Calculated properties

Compound	Symmetry	System	Theory	Remark	Result	experiment
tetragonal HfO2	-	+0.75% biaxial strain in the (001) plane	SCAN	-	calculated bandgap 5.06 eV	HfO2 (phase not stated): band gap 6.0 eV (gate oxide)
ZrTaSe4	-	sheet, +3.2% biaxial strain in its plane	PBE	-	calculated bandgap 0.00 eV	-
fluorite-type Sn2Pt	Fm-3m, No. 225	-	LDA	-	D(E) averaged from about 0.2 eV below to about 0.2 eV above EF 0.374 states/eV per atom; average band velocity magnitude at EF 8.785 10⁵ m/s	-
Sn3Ge3N8	R3	-0.8% biaxial strain in the (0001) plane	PBE	doubtful	directional harmonic mean hole mass ⟨1/mh*⟩⁻¹ 1.655 m_0	-
Ga4Sb3Bi	P-43m, No. 215	-	PBE	-	volume 30.8 Å^3/atom	-
ZnHgSiSe2S2	P-4, No. 81	-	PBE+D3(BJ)	-	electron band mass 0.18 m_0	-
HfSSe	P3m1, No. 156	-	PBE+D3(BJ)	-	calculated bandgap 0.54 eV	-
Zn6S5Se	P3m1, No. 156	+1.5% biaxial strain in the (0001) plane, other dimensions held	PBEsol	-	directional harmonic mean hole mass ⟨1/mh*⟩⁻¹ 0.404 m_0; strain energy Es 4.416 meV atom⁻¹; average in-plane stress (tensile positive) 2.830 GPa	-